Simulation summary

Cl6 Ge1 K2 Sn1 in R3, no. 146 by r2SCAN+rVV10 => band centre from the valence band top (filled shells, Ge 4s) -6.36 eV, electrons per atom (filled shells, Ge 4p) 1.6, electrons per atom (filled shells, Cl 3p) 5.5, band centre from the valence band top (filled shells, Cl 3p) -3.29 eV
TlMoH2Br8 in P-1 by r2SCAN+U+rVV10 => band centre from the valence band top (filled shells, H 1s) -6.09 eV, electrons per atom (filled shells, Br 4p) 5.2, band centre from the valence band top (filled shells, Br 4p) -2.55 eV
Cl12 Rh1 Sb1 Tl4 in P4/mmm, no. 123 by r2SCAN+rVV10 => band centre from the valence band top (filled shells, Sb 5s) -9.63 eV, electrons per atom (filled shells, Sb 5p) 2.2, electrons per atom (filled shells, Cl 3p) 5.3, band centre from the valence band top (filled shells, Cl 3p) -2.88 eV
Cl6 Na1 Tl3 V1 in R-3m, no. 166 by r2SCAN+U+rVV10 => band centre from the valence band top (filled shells, Cl 3p) -3.25 eV